## CuSbSe (C2/m, no. 12)
r2SCAN+rVV10 results
density: 5.91 g/cc
decomposition energy (negative if stable): 122 meV/atom
cohesive energy Ec: 3.25 eV atom⁻¹